Relaxed structures from a DFT study of interstitial Ag in InAl7N8 (Cm)

They can include metastable forms and reference structures, such as a clean host or a free molecule. Learned potentials proposed many of the starting structures, and made any amorphous part.

A periodic cell (AgAl28In4N32, charge +1), relaxed in r2SCAN with forces of up to 0.17 eV/Å left:
65
Lattice="-5.0701 6.3149 5.4776 5.0701 6.3149 -5.4776 -5.1002 6.3149 -5.4806" pbc="T T T"
Al -0.048 11.019 -8.202
N -0.725 9.458 -7.441
Al -2.609 9.458 -7.272
Al -2.493 12.627 -7.275
N -0.585 12.614 -7.277
Ag -4.221 15.064 -6.01
Al -0.027 6.347 -5.472
N 1.884 6.367 -5.478
In 0.011 9.457 -5.493
N 2.114 9.455 -5.484
In -5.111 12.584 -5.454
In -5.063 18.86 -5.465
Al -5.117 9.437 -5.437
N -3.171 9.459 -5.434
N -2.953 12.645 -5.439
Al -0.007 12.561 -5.448
Al 2.56 7.893 -4.55
N -0.691 7.783 -4.498
Al -2.558 7.871 -4.545
N -5.74 7.955 -4.493
N -5.76 10.907 -4.47
Al -2.531 11.035 -4.533
N -0.662 11.124 -4.463
Al -2.337 14.149 -4.443
N -5.933 14.254 -4.416
N -5.971 17.347 -4.374
Al -5.075 7.844 -2.765
Al -0.067 7.837 -2.778
Al -5.06 11.06 -2.759
N -3.187 4.698 -2.741
N -3.192 7.843 -2.746
N 1.928 7.88 -2.725
Al -0.029 11.044 -2.717
N -3.183 11.063 -2.745
Al -5.11 14.219 -2.736
N -3.174 14.211 -2.734
Al -0.011 4.741 -2.649
N 1.869 4.756 -2.607
N -5.601 9.455 -2.038
N -0.731 6.306 -1.937
Al -2.676 9.449 -1.938
Al -7.447 9.507 -1.923
N -0.761 9.463 -1.863
N -0.715 12.59 -1.926
Al -2.507 3.141 -1.836
N -0.592 3.136 -1.805
Al -2.613 6.281 -1.83
Al -7.572 12.596 -1.803
N -5.661 12.613 -1.829
Al -2.599 12.625 -1.823
N -3.163 6.24 0.008
In -5.165 9.456 0.007
N -2.952 9.471 0.028
N -8.025 12.58 0.024
N -7.493 9.482 0.062
Al -1.105 9.541 0.139
Al -2.532 4.697 0.941
Al -2.726 7.756 1.032
Al -7.462 11.079 0.998
N -5.537 7.698 1.071
N -5.563 11.215 1.058
Al -2.762 11.195 1.056
N -3.151 4.724 2.764
Al -5.06 7.842 2.841
N -3.177 7.847 2.854

A periodic cell (AgAl28In4N32, charge +2, atomic moments summing to 0.8 μB), relaxed in r2SCAN with forces of up to 0.21 eV/Å left:
65
Lattice="-5.0701 6.3149 5.4776 5.0701 6.3149 -5.4776 -5.1002 6.3149 -5.4806" pbc="T T T"
Al -0.047 11.019 -8.201
N -0.728 9.459 -7.449
Al -2.608 9.462 -7.279
Al -2.491 12.621 -7.278
N -0.586 12.616 -7.276
Ag -4.183 14.866 -5.997
Al -0.031 6.349 -5.478
N 1.882 6.36 -5.462
In -0.002 9.462 -5.5
N 2.098 9.458 -5.478
Al -0.002 12.564 -5.451
In -5.071 18.886 -5.474
Al -5.122 9.427 -5.43
N -3.177 9.467 -5.441
N -2.971 12.653 -5.441
Al -2.563 7.882 -4.55
Al 2.551 7.899 -4.55
N -0.696 7.782 -4.504
N -5.751 7.958 -4.476
Al -2.538 11.036 -4.531
N -0.67 11.135 -4.465
N -5.784 10.872 -4.438
Al -2.325 14.117 -4.402
N -5.881 14.26 -4.446
N -5.926 17.335 -4.395
Al -5.077 7.844 -2.755
Al -0.078 7.842 -2.79
N -3.192 4.703 -2.732
Al -0.008 4.732 -2.654
N -3.19 7.856 -2.745
N 1.913 7.892 -2.709
Al -5.063 11.062 -2.741
N -3.186 11.064 -2.739
Al -0.035 11.056 -2.72
Al -5.107 14.221 -2.734
N -3.174 14.22 -2.723
N 1.874 4.76 -2.626
Al -7.466 9.522 -1.958
N -5.625 9.455 -2.006
N -0.73 6.302 -1.947
Al -2.658 9.456 -1.944
N -0.73 9.472 -1.851
N -0.722 12.606 -1.936
Al -2.508 3.149 -1.822
N -0.59 3.139 -1.801
Al -2.618 6.289 -1.828
Al -7.573 12.607 -1.808
N -5.662 12.616 -1.83
Al -2.604 12.628 -1.813
In -0.051 6.189 0.028
N -3.152 6.252 0.014
In -5.114 9.461 0.014
N -2.933 9.474 0.022
N -8.035 12.595 0.017
N -7.524 9.505 0.064
Al -1.067 9.551 0.089
Al -2.554 4.696 0.95
Al -2.689 7.771 1.023
Al -7.485 11.126 1.021
N -5.6 11.202 1.05
N -5.546 7.715 1.06
Al -2.714 11.189 1.052
N -3.168 4.732 2.775
Al -5.051 7.853 2.838
N -3.166 7.854 2.835

A periodic cell (AgAl28In4N32, net moment 1 μB), relaxed in HSE06:
65
Lattice="-5.0701 6.3149 5.4776 5.0701 6.3149 -5.4776 -5.1002 6.3149 -5.4806" pbc="T T T"
Al -0.054 11 -8.212
N -0.721 9.457 -7.406
Al -2.612 9.455 -7.264
Al -2.492 12.63 -7.282
N -0.582 12.612 -7.306
Ag -4.155 15.075 -6.017
N 1.902 6.362 -5.475
In 0.025 9.449 -5.469
N 2.122 9.461 -5.484
Al -0.045 12.555 -5.46
In -5.094 12.693 -5.457
In -5.067 18.83 -5.464
Al -0.009 6.348 -5.449
Al -5.113 9.457 -5.44
N -3.165 9.452 -5.427
N -2.89 12.604 -5.449
Al 2.574 7.894 -4.554
N -0.674 7.781 -4.472
N -5.724 7.949 -4.518
Al -2.546 7.869 -4.537
N -5.741 10.954 -4.505
Al -2.519 11.026 -4.53
N -0.649 11.116 -4.461
Al -2.357 14.16 -4.472
N -5.961 17.304 -4.391
N -6.083 14.191 -4.298
N -3.196 4.69 -2.752
Al -5.069 7.842 -2.787
Al -5.06 11.084 -2.783
N -3.191 11.079 -2.75
N -3.192 7.844 -2.748
Al -0.079 7.842 -2.717
N 1.953 7.891 -2.739
Al -0.034 11.04 -2.716
Al -5.131 14.213 -2.722
N -3.175 14.214 -2.734
Al -0.009 4.743 -2.643
N 1.877 4.751 -2.614
N -5.57 9.464 -2.071
Al -7.412 9.525 -1.953
N -0.765 6.275 -1.94
Al -2.676 9.464 -1.943
N -0.792 9.494 -1.899
N -0.721 12.586 -1.919
Al -2.513 3.147 -1.839
N -0.602 3.14 -1.803
Al -2.63 6.273 -1.831
Al -7.571 12.603 -1.794
N -5.657 12.61 -1.794
Al -2.601 12.627 -1.827
N -3.206 6.234 -0.004
N -7.429 9.532 0.023
In -5.166 9.467 -0.011
N -2.965 9.461 0.019
N -8.031 12.584 0.032
Al -1.087 9.438 0.155
Al -2.518 4.721 0.925
Al -7.439 11.091 0.999
Al -2.744 11.165 1.042
N -5.536 7.709 1.066
Al -2.817 7.743 1.063
N -5.535 11.215 1.065
N -3.139 4.738 2.753
Al -5.093 7.844 2.853
N -3.229 7.848 2.9

A periodic cell (AgAl28In4N32, charge -1), relaxed in HSE06 with forces of up to 0.10 eV/Å left:
65
Lattice="-5.0701 6.3149 5.4776 5.0701 6.3149 -5.4776 -5.1002 6.3149 -5.4806" pbc="T T T"
Al -0.053 10.986 -8.22
N -0.717 9.453 -7.389
Al -2.616 9.451 -7.255
Al -2.488 12.629 -7.293
N -0.579 12.612 -7.344
Ag -4.124 15.168 -5.988
N 1.919 6.353 -5.468
In 0.038 9.442 -5.452
N 2.136 9.466 -5.48
N -2.81 12.574 -5.465
Al -0.098 12.553 -5.482
In -5.071 12.819 -5.454
In -5.069 18.79 -5.466
N -2.959 6.271 -5.44
Al 0.01 6.346 -5.428
Al -5.107 9.474 -5.443
N -3.158 9.451 -5.417
Al 2.586 7.893 -4.556
N -0.66 7.773 -4.458
N -5.711 7.94 -4.544
Al -2.533 7.868 -4.53
N -5.716 10.998 -4.541
Al -2.504 11.021 -4.527
N -0.636 11.112 -4.467
Al -2.393 14.175 -4.508
N -5.959 17.251 -4.396
N -6.255 14.078 -4.163
N -3.195 4.686 -2.766
Al -5.057 7.842 -2.811
N -3.187 7.847 -2.75
Al -5.058 11.1 -2.808
N -3.196 11.088 -2.754
Al -0.078 7.863 -2.674
N 1.966 7.9 -2.744
Al -0.031 11.041 -2.729
Al -5.152 14.196 -2.714
N -3.173 14.214 -2.729
N 1.883 4.744 -2.618
Al -0.006 4.755 -2.627
N -5.553 9.467 -2.116
Al -7.393 9.538 -1.983
N -0.805 9.514 -1.971
N -0.78 6.274 -1.935
Al -2.655 9.475 -1.944
N -0.732 12.578 -1.917
Al -2.52 3.152 -1.84
N -0.619 3.156 -1.797
Al -2.637 6.274 -1.83
Al -7.565 12.618 -1.796
N -5.647 12.595 -1.76
Al -2.605 12.624 -1.828
N -3.258 6.221 -0.027
N -2.965 9.441 0.016
In -5.156 9.481 -0.04
N -7.353 9.579 -0.03
Al -1.078 9.29 0.24
Al -2.499 4.752 0.904
Al -7.409 11.1 0.992
Al -2.729 11.134 1.03
N -5.527 7.723 1.064
Al -2.946 7.712 1.101
N -5.506 11.217 1.08
N -3.124 4.758 2.734
Al -5.139 7.853 2.872
N -3.298 7.854 2.964

A periodic cell (AgAl28In4N32, net moment 1 μB), relaxed in HSE06 with forces of up to 0.30 eV/Å left:
65
Lattice="-5.0701 6.3149 5.4776 5.0701 6.3149 -5.4776 -5.1002 6.3149 -5.4806" pbc="T T T"
Al -0.089 11.056 -8.165
N -0.711 9.472 -7.378
N -0.578 12.649 -7.264
Al -2.491 12.659 -7.276
Al -2.6 9.473 -7.248
N 1.913 6.384 -5.474
N 2.146 9.473 -5.459
N -2.911 6.299 -5.447
Al 0.02 6.383 -5.444
Al -5.094 9.472 -5.421
N -3.148 9.473 -5.414
In 0.049 9.473 -5.444
N -2.913 12.647 -5.446
Al 0.022 12.563 -5.442
In -5.032 12.737 -5.447
In -5.031 18.835 -5.446
Al -2.517 7.893 -4.528
Al 2.586 7.899 -4.524
N -5.711 7.958 -4.513
N -5.711 10.985 -4.513
Al -2.516 11.053 -4.528
Al -2.252 14.122 -4.511
Ag -4.097 15.788 -4.469
N -0.646 7.802 -4.449
N -0.646 11.143 -4.449
N -6.003 14.224 -4.37
N -6.01 17.355 -4.366
Al -5.069 7.87 -2.778
Al -5.068 11.075 -2.778
N -3.134 4.721 -2.729
N -3.187 7.851 -2.748
Al -0.016 7.903 -2.696
N 1.93 7.9 -2.703
Al -0.016 11.043 -2.695
N -3.186 11.095 -2.748
Al -5.158 14.204 -2.688
N -3.135 14.224 -2.73
Al 0.022 4.774 -2.614
N 1.895 4.766 -2.591
N -5.625 9.473 -2.084
Al -2.664 9.473 -1.974
N -0.694 6.345 -1.908
Al -7.527 9.472 -1.862
N -0.769 9.472 -1.901
N -0.694 12.601 -1.907
Al -2.467 3.158 -1.805
N -0.564 3.157 -1.79
Al -2.576 6.309 -1.815
Al -7.561 12.602 -1.799
N -5.648 12.61 -1.789
Al -2.576 12.637 -1.815
N -3.154 6.247 0.004
N -7.358 9.471 -0.012
In -5.134 9.472 -0.042
N -2.942 9.473 -0.01
Al -1.031 9.477 -0.021
Al -2.484 4.73 0.954
Al -2.757 7.782 1.041
Al -7.323 11.138 0.966
Al -2.762 11.165 1.042
N -5.458 7.714 1.075
N -5.458 11.231 1.074
N -3.139 4.73 2.775
Al -5.047 7.856 2.864
N -3.173 7.865 2.884

A periodic cell (AgAl28In4N32, charge +5), relaxed in HSE06 with forces of up to 0.15 eV/Å left:
65
Lattice="-5.0701 6.3149 5.4776 5.0701 6.3149 -5.4776 -5.1002 6.3149 -5.4806" pbc="T T T"
In -0.01 12.6 -10.91
Al -0.982 11.158 -8.118
N -0.774 9.472 -7.43
Al -2.688 15.786 -7.321
Al -2.884 9.471 -7.18
N -0.695 12.706 -7.235
Al -2.614 12.829 -7.192
Al 0.009 6.389 -5.467
N 1.929 6.385 -5.485
In 0.069 9.472 -5.494
N 2.163 9.472 -5.474
Al 0.009 12.554 -5.467
N -2.985 6.262 -5.401
N -3.157 9.472 -5.36
In -5.081 12.657 -5.432
N -2.985 12.681 -5.401
Al -5.079 9.471 -5.319
N -2.783 15.787 -5.314
N -0.678 7.802 -4.506
Al -2.544 7.873 -4.517
Al 2.545 7.918 -4.504
Al -2.544 11.07 -4.517
N -0.678 11.141 -4.506
Al -2.243 14.127 -4.516
N -5.82 14.352 -4.45
N -5.819 17.221 -4.45
N -5.758 7.971 -4.45
N -5.758 10.972 -4.45
Ag -4.269 15.787 -3.611
N -2.846 4.595 -2.754
Al -0.082 7.888 -2.759
Al -0.082 11.055 -2.759
N -2.847 14.348 -2.754
Al 0.068 4.799 -2.666
N 2.072 4.821 -2.656
Al -5.141 7.89 -2.722
N -3.241 7.859 -2.73
N 1.821 7.92 -2.709
Al -5.14 11.053 -2.722
N -3.241 11.084 -2.73
Al -6.051 14.1 -2.64
N -5.853 9.471 -1.966
Al -2.641 9.471 -2.01
N -0.724 6.305 -1.93
N -0.723 9.471 -1.917
N -0.723 12.638 -1.93
N -0.283 3.157 -1.757
Al -2.634 6.314 -1.824
N -5.764 12.552 -1.757
Al -2.633 12.629 -1.824
Al -2.197 3.156 -1.704
Al -7.684 12.429 -1.715
In -5.089 9.471 -0.064
Al -0.946 9.472 -0.119
N -3.141 6.243 -0.008
N -2.894 9.472 -0.049
Al -2.798 7.814 0.906
Al -2.8 11.129 0.906
Al -2.525 4.71 0.974
N -5.438 7.752 1.023
Al -7.313 11.131 0.962
N -5.437 11.191 1.022
N -3.249 4.709 2.768
Al -5.002 7.829 2.812
N -2.998 7.807 2.822

A periodic cell (AgAl28In4N32, charge +5), relaxed in HSE06 with forces of up to 0.11 eV/Å left:
65
Lattice="-5.0701 6.3149 5.4776 5.0701 6.3149 -5.4776 -5.1002 6.3149 -5.4806" pbc="T T T"
In -0.009 12.593 -10.905
Al -0.993 11.145 -8.098
N -0.831 9.471 -7.364
Al -2.64 15.786 -7.374
Al -2.962 9.472 -7.183
N -0.702 12.705 -7.235
Al -2.618 12.835 -7.196
Al 0.003 6.387 -5.469
N 1.925 6.374 -5.487
In 0.075 9.472 -5.47
N 2.17 9.471 -5.471
Al 0.003 12.556 -5.469
N -2.987 6.266 -5.404
N -3.168 9.472 -5.357
In -5.079 12.665 -5.427
N -2.987 12.677 -5.404
N -2.695 15.786 -5.421
Al -5.091 9.471 -5.31
N -0.678 7.799 -4.499
Al -2.543 7.874 -4.517
Al 2.545 7.908 -4.514
N -5.759 7.963 -4.453
N -5.759 10.979 -4.453
Al -2.543 11.069 -4.517
N -0.678 11.144 -4.499
Al -2.259 14.13 -4.525
N -5.816 14.355 -4.431
N -5.816 17.217 -4.431
Ag -4.28 15.786 -3.567
Al -0.075 7.891 -2.752
Al -0.075 11.052 -2.752
N -2.846 4.601 -2.749
Al 0.052 4.808 -2.669
N 2.06 4.822 -2.657
Al -5.127 7.881 -2.728
N -3.231 7.855 -2.73
N 1.828 7.921 -2.726
Al -5.127 11.062 -2.728
N -3.231 11.088 -2.73
N -2.847 14.343 -2.749
Al -6.063 14.113 -2.62
N -5.813 9.471 -1.993
Al -2.635 9.472 -2.013
N -0.714 6.315 -1.921
N -0.718 9.472 -1.905
N -0.714 12.627 -1.921
N -0.272 3.157 -1.756
Al -2.623 6.308 -1.826
N -5.772 12.552 -1.758
Al -2.623 12.635 -1.826
Al -2.199 3.157 -1.707
Al -7.688 12.423 -1.718
In -5.085 9.471 -0.074
Al -0.941 9.472 -0.104
N -3.146 6.254 -0.009
N -2.892 9.472 -0.046
Al -2.793 7.817 0.911
Al -2.794 11.126 0.911
Al -2.525 4.72 0.964
N -5.453 7.758 1.021
Al -7.329 11.128 0.953
N -5.453 11.185 1.021
N -3.242 4.708 2.751
Al -5.018 7.82 2.809
N -3.01 7.806 2.821

A periodic cell (AgAl28In4N32, charge -1, net moment 2 μB), relaxed in HSE06:
65
Lattice="-5.0701 6.3149 5.4776 5.0701 6.3149 -5.4776 -5.1002 6.3149 -5.4806" pbc="T T T"
N -1.095 11.149 -9.618
Al -0.045 11.046 -8.125
N -0.709 9.446 -7.39
Al -2.487 12.621 -7.285
N -0.574 12.656 -7.269
Al -2.624 9.446 -7.237
Ag -4.407 15.765 -6.038
Al -0.037 6.31 -5.47
N 1.867 6.361 -5.509
N 2.149 9.445 -5.485
Al -0.036 12.58 -5.472
In -5.041 12.89 -5.492
In -5.04 18.631 -5.494
Al -5.09 9.446 -5.449
N -3.143 9.446 -5.412
In 0.044 9.446 -5.427
N -2.901 12.621 -5.448
N -5.666 7.884 -4.583
Al 2.628 7.851 -4.592
N -5.666 11.007 -4.582
N -0.652 7.74 -4.519
Al -2.522 7.86 -4.528
Al -2.523 11.032 -4.528
N -0.653 11.153 -4.52
Al -2.392 14.169 -4.526
N -6.168 14.053 -4.139
N -3.181 4.689 -2.755
Al -5.045 7.833 -2.83
Al 0.001 7.83 -2.78
N 1.981 7.841 -2.786
Al -5.046 11.057 -2.83
Al 0.001 11.062 -2.78
N -3.181 14.202 -2.755
N -3.174 7.851 -2.736
N -3.174 11.04 -2.735
Al -0.051 4.732 -2.608
Al -5.115 14.16 -2.646
N 1.808 4.735 -2.544
N -0.714 9.446 -2.228
N -5.596 9.445 -2.131
Al -7.443 9.446 -1.994
N -0.74 6.312 -1.946
Al -2.528 9.445 -1.912
N -0.741 12.58 -1.947
Al -2.522 3.131 -1.843
N -0.629 3.131 -1.798
Al -2.602 6.289 -1.844
N -5.643 12.549 -1.79
Al -7.557 12.586 -1.807
Al -2.602 12.602 -1.843
In -5.154 9.446 -0.08
N -3.203 6.214 -0.032
N -7.451 9.445 -0.043
N -7.969 12.587 0.029
N -2.918 9.445 0.069
Al -1.138 9.443 0.721
Al -2.442 4.725 0.885
Al -7.464 11.038 0.951
N -5.516 7.729 1.063
Al -2.897 7.682 1.084
N -5.52 11.162 1.064
Al -2.893 11.208 1.083
N -3.088 4.737 2.691
Al -5.122 7.845 2.871
N -3.262 7.842 2.935

A periodic cell (AgAl28In4N32, charge +4, net moment 1 μB), relaxed in DD-RSH-CAM:
65
Lattice="-5.0701 6.3149 5.4776 5.0701 6.3149 -5.4776 -5.1002 6.3149 -5.4806" pbc="T T T"
In -0.021 12.585 -10.889
Al -1.017 11.109 -8.126
Al -2.593 15.788 -7.386
N -0.936 9.469 -7.348
N -0.71 12.682 -7.252
Al -2.627 12.816 -7.208
Al -2.875 9.47 -7.148
Al -0.006 6.397 -5.477
N 1.904 6.387 -5.495
In 0.03 9.472 -5.502
N 2.136 9.47 -5.483
Al -0.007 12.545 -5.476
N -2.992 6.262 -5.405
In -5.092 12.672 -5.409
N -2.992 12.682 -5.406
N -2.632 15.789 -5.45
Al -5.089 9.471 -5.31
N -3.194 9.472 -5.327
N -0.681 7.8 -4.485
Al -2.546 7.872 -4.508
Al 2.536 7.912 -4.52
N -5.771 7.971 -4.456
N -5.773 10.97 -4.457
Al -2.547 11.071 -4.509
N -0.683 11.142 -4.485
Al -2.252 14.125 -4.538
N -5.952 14.299 -4.466
N -5.928 17.258 -4.46
Ag -4.243 15.786 -3.584
N -2.706 4.682 -2.708
Al 0.065 4.809 -2.667
N 2.03 4.823 -2.659
Al -5.125 7.87 -2.735
N -3.226 7.855 -2.723
Al -0.06 7.907 -2.744
N 1.843 7.928 -2.724
Al -0.062 11.038 -2.743
Al -5.127 11.073 -2.736
N -3.228 11.091 -2.725
Al -6.091 14.147 -2.653
N -2.722 14.276 -2.714
N -5.775 9.472 -2.006
Al -2.64 9.474 -1.996
N -0.666 6.335 -1.917
N -0.724 9.472 -1.882
N -0.673 12.611 -1.918
N -0.3 3.156 -1.757
Al -2.56 6.35 -1.801
N -5.779 12.576 -1.774
Al -2.565 12.598 -1.805
Al -2.194 3.162 -1.691
Al -7.696 12.441 -1.728
In -5.081 9.471 -0.072
Al -0.972 9.465 -0.064
N -3.173 6.237 -0.019
N -2.923 9.473 -0.05
Al -2.784 7.796 0.901
Al -7.323 11.136 0.944
Al -2.785 11.141 0.903
Al -2.536 4.716 0.957
N -5.462 7.749 1.017
N -5.459 11.193 1.017
N -3.229 4.702 2.753
Al -5.001 7.819 2.81
N -3.042 7.803 2.822

A periodic cell (AgAl28In4N32, charge +3, net moment 2 μB), relaxed in DD-RSH-CAM:
65
Lattice="-5.0701 6.3149 5.4776 5.0701 6.3149 -5.4776 -5.1002 6.3149 -5.4806" pbc="T T T"
Al -0.092 11.091 -8.044
N -0.679 9.442 -7.371
Al -2.573 9.441 -7.225
Al -2.483 12.647 -7.243
N -0.568 12.65 -7.217
N -2.922 6.266 -5.426
Al 0.057 6.317 -5.397
N 1.979 6.315 -5.431
Al -5.067 9.442 -5.385
N -3.123 9.441 -5.401
In 0.057 9.441 -5.408
N 2.159 9.441 -5.436
In -5.019 12.614 -5.448
N -2.921 12.617 -5.425
Al -2.494 7.862 -4.517
Al 2.598 7.879 -4.493
Al -2.493 11.02 -4.518
Al -2.265 14.045 -4.472
N -0.624 7.748 -4.44
N -5.704 7.95 -4.444
N -5.703 10.934 -4.443
N -0.624 11.135 -4.439
N -5.793 14.27 -4.401
N -5.793 17.242 -4.4
Ag -4.194 15.755 -4.085
N -3.139 4.673 -2.715
N -3.166 7.839 -2.725
Al 0.014 7.843 -2.702
Al -5.056 7.862 -2.72
N 1.937 7.863 -2.682
Al -5.054 11.02 -2.719
N -3.165 11.047 -2.726
Al 0.016 11.038 -2.701
N -3.14 14.206 -2.716
Al 0.069 4.728 -2.617
N 1.968 4.739 -2.611
Al -5.166 14.108 -2.567
N -5.677 9.441 -1.967
Al -2.597 9.443 -1.989
N -0.67 6.291 -1.908
Al -7.564 9.441 -1.891
N -0.666 9.441 -1.868
N -0.668 12.591 -1.908
N -0.513 3.127 -1.764
Al -2.544 6.309 -1.792
Al -7.552 12.551 -1.767
Al -2.542 12.574 -1.789
Al -2.408 3.124 -1.747
N -5.637 12.548 -1.739
Al -0.985 9.442 -0.081
N -3.09 6.253 0.044
N -7.59 9.442 0.029
In -5.041 9.442 0.002
N -2.849 9.441 0.012
In -10.089 12.583 0.031
Al -5.012 6.249 0.079
Al -2.471 4.69 0.983
Al -7.336 11.154 1.006
N -5.499 7.73 1.08
Al -2.651 7.778 1.06
Al -2.649 11.103 1.06
N -5.5 11.152 1.081
N -3.132 4.705 2.794
Al -5.002 7.84 2.859
N -3.104 7.828 2.867

A periodic cell (AgAl28In4N32, charge +2, net moment 1 μB), relaxed in DD-RSH-CAM with forces of up to 0.13 eV/Å left:
65
Lattice="-5.0701 6.3149 5.4776 5.0701 6.3149 -5.4776 -5.1002 6.3149 -5.4806" pbc="T T T"
Al -0.096 11.09 -8.134
N -0.702 9.472 -7.412
Al -2.593 9.472 -7.263
Al -2.504 12.668 -7.271
N -0.589 12.659 -7.261
N -2.949 6.294 -5.451
N 1.933 6.362 -5.462
In 0.028 9.472 -5.455
N 2.13 9.472 -5.47
N -2.95 12.65 -5.451
In -5.062 12.667 -5.464
Al 0.027 6.364 -5.437
Al -5.098 9.472 -5.42
N -3.15 9.472 -5.432
N -0.654 7.788 -4.461
Al -2.524 7.894 -4.542
Al 2.572 7.911 -4.532
N -5.727 7.984 -4.477
N -5.728 10.96 -4.477
Al -2.525 11.05 -4.543
N -0.654 11.156 -4.461
Al -2.285 14.067 -4.481
N -5.886 14.278 -4.423
N -5.887 17.297 -4.424
Ag -4.143 15.792 -4.31
Al -5.074 7.881 -2.752
Al -5.074 11.064 -2.752
N -3.148 4.725 -2.731
N -3.186 7.87 -2.749
Al -0.013 7.883 -2.718
N 1.919 7.896 -2.713
N -3.186 11.074 -2.749
Al -0.013 11.061 -2.718
Al -5.164 14.17 -2.658
N -3.149 14.219 -2.732
Al 0.037 4.766 -2.639
N 1.925 4.771 -2.63
N -5.677 9.472 -2.006
Al -2.622 9.472 -1.996
N -0.693 6.33 -1.932
Al -7.561 9.472 -1.936
N -0.693 9.472 -1.865
N -0.693 12.614 -1.932
Al -2.454 3.158 -1.798
N -0.549 3.157 -1.799
Al -2.573 6.323 -1.816
Al -7.573 12.591 -1.795
N -5.658 12.601 -1.784
Al -2.572 12.621 -1.817
Al -1.037 9.471 -0.051
Al -5.044 6.266 0.041
N -3.137 6.268 0.016
N -7.526 9.47 -0.034
In -5.069 9.472 -0.016
N -2.9 9.471 -0.012
In -10.131 12.592 0.014
Al -2.498 4.718 0.946
Al -2.672 7.78 1.038
Al -7.353 11.193 0.997
Al -2.673 11.164 1.037
N -5.521 7.746 1.054
N -5.519 11.199 1.054
N -3.152 4.733 2.765
Al -5.033 7.863 2.838
N -3.146 7.858 2.848

A periodic cell (AgAl28In4N32, charge +1), relaxed in DD-RSH-CAM with forces of up to 0.15 eV/Å left:
65
Lattice="-5.0701 6.3149 5.4776 5.0701 6.3149 -5.4776 -5.1002 6.3149 -5.4806" pbc="T T T"
Al -0.077 11.074 -8.146
N -0.706 9.473 -7.408
Al -2.595 9.472 -7.261
Al -2.494 12.669 -7.269
N -0.58 12.652 -7.264
N 1.937 6.367 -5.46
In 0.036 9.472 -5.458
N 2.139 9.472 -5.468
In -5.053 12.689 -5.453
N -2.933 6.288 -5.448
Al 0.031 6.371 -5.435
Al -5.096 9.472 -5.423
N -3.145 9.472 -5.425
N -2.934 12.656 -5.445
N -0.649 7.796 -4.457
Al -2.519 7.885 -4.538
Al 2.576 7.913 -4.521
N -5.723 7.976 -4.492
N -5.722 10.968 -4.492
Al -2.519 11.058 -4.537
N -0.649 11.148 -4.457
Al -2.278 14.125 -4.504
N -5.915 14.278 -4.41
Ag -4.173 15.794 -4.445
N -5.916 17.297 -4.41
Al -5.07 7.88 -2.764
N -3.184 7.857 -2.751
Al -5.071 11.064 -2.764
N -3.185 11.088 -2.751
N -3.145 4.726 -2.727
Al -0.012 7.892 -2.711
N 1.924 7.902 -2.701
Al -0.013 11.053 -2.71
Al -5.147 14.187 -2.669
N -3.148 14.218 -2.729
Al 0.032 4.77 -2.635
N 1.918 4.773 -2.617
N -5.641 9.472 -2.05
Al -2.658 9.472 -1.992
N -0.686 6.339 -1.92
Al -7.538 9.472 -1.863
N -0.728 9.472 -1.872
N -0.688 12.605 -1.92
Al -2.466 3.156 -1.81
N -0.556 3.157 -1.797
Al -2.569 6.311 -1.818
Al -7.564 12.592 -1.794
N -5.65 12.608 -1.787
Al -2.57 12.633 -1.817
Al -1.072 9.471 -0.055
Al -5.039 6.258 0.043
N -3.133 6.263 0.017
N -7.483 9.472 -0.002
In -5.155 9.471 -0.025
N -2.936 9.472 -0.014
In -10.122 12.57 0.023
Al -2.493 4.717 0.957
Al -2.699 7.789 1.037
Al -7.346 11.137 0.974
Al -2.7 11.154 1.038
N -5.494 7.722 1.065
N -5.493 11.222 1.064
N -3.146 4.727 2.776
Al -5.038 7.859 2.842
N -3.153 7.858 2.86

A periodic cell (AgAl28In4N32, net moment 1 μB), relaxed in DD-RSH-CAM:
65
Lattice="-5.0701 6.3149 5.4776 5.0701 6.3149 -5.4776 -5.1002 6.3149 -5.4806" pbc="T T T"
Al -0.055 10.999 -8.213
N -0.723 9.457 -7.409
Al -2.613 9.455 -7.265
Al -2.491 12.629 -7.28
N -0.581 12.612 -7.306
Ag -4.16 15.074 -6.016
N 1.903 6.361 -5.472
In 0.021 9.45 -5.47
N 2.122 9.461 -5.483
Al -0.041 12.557 -5.457
In -5.1 12.689 -5.457
In -5.071 18.834 -5.464
Al -0.009 6.346 -5.447
Al -5.114 9.457 -5.438
N -3.163 9.453 -5.427
N -2.892 12.608 -5.449
Al 2.573 7.897 -4.552
N -0.674 7.778 -4.473
Al -2.544 7.866 -4.537
N -5.725 7.952 -4.514
N -5.743 10.951 -4.502
Al -2.518 11.031 -4.532
N -0.65 11.119 -4.461
Al -2.352 14.159 -4.471
N -5.959 17.299 -4.392
N -6.078 14.199 -4.302
N -3.195 4.69 -2.752
Al -5.069 7.846 -2.785
Al -5.06 11.081 -2.782
N -3.193 11.078 -2.752
N -3.193 7.845 -2.749
Al -0.083 7.841 -2.721
N 1.953 7.892 -2.735
Al -0.039 11.041 -2.718
Al -5.133 14.214 -2.723
N -3.174 14.214 -2.734
Al -0.01 4.745 -2.647
N 1.876 4.752 -2.616
N -5.572 9.464 -2.07
N -0.765 6.276 -1.942
Al -7.41 9.523 -1.948
Al -2.674 9.465 -1.946
N -0.794 9.494 -1.901
N -0.722 12.587 -1.921
Al -2.511 3.146 -1.837
N -0.6 3.14 -1.804
Al -2.63 6.273 -1.832
Al -7.571 12.602 -1.792
N -5.658 12.609 -1.795
Al -2.601 12.627 -1.827
N -3.203 6.234 -0.002
N -7.425 9.527 0.025
In -5.17 9.467 -0.009
N -2.962 9.462 0.019
N -8.031 12.583 0.033
Al -1.091 9.439 0.153
Al -2.518 4.717 0.927
Al -7.438 11.088 0.996
Al -2.738 11.166 1.043
N -5.536 7.707 1.067
Al -2.808 7.742 1.063
N -5.537 11.218 1.065
N -3.139 4.734 2.756
Al -5.091 7.842 2.85
N -3.228 7.846 2.898
